1. ScZnInC2 (space group P-4m2): DFT (PBEsol) lattice parameter a 3.765 angstrom, unit-cell edge length c 5.287 angstrom, ρ 5.520 g/cm³, mean NN distance 2.242 angstrom
2. half-Heusler VFeSb, at the lattice parameters of NbFeSb: r2SCAN meta-GGA incompressibility 72 GPa
3. Mo1 O6 W1 (space group P4mm, no. 99): HSE06@PBE calculated band gap 1.80 eV
4. ScInO3 (space group R32), at 8 GPa: DFT (PBEsol) calculated band gap 3.00 eV
5. Co2 P2 Ti1 Zr1 (space group P-4m2, no. 115): DFT (PBEsol) θD from the mean sound velocity 545.4 K
6. Ni1 Si2 (space group I4/mcm, no. 140), biaxially strained by +0.8% in the (001) plane: DFT (PBEsol) DOS near EF (about ±0.2 eV) 0.315 states/eV per atom, strain energy Es 1.829 meV per atom, mean in-plane normal stress in the tension-positive convention 3.018 GPa
7. Hf1 Nb1 Si4 Ti2 (space group Pmm2, no. 25): PET-MAD-S 1.6 (machine-learned potential) ΔEf -0.46 eV per atom
8. Mo1 Ru2 Ti1 (space group P4/mmm, no. 123), uniaxial ε_[001] = +3%, ε⊥ = 0: PET-OMAD-S (machine-learned potential) strain energy Es 13.49 meV per atom, uniaxial stress σ (positive in tension) 9.809 GPa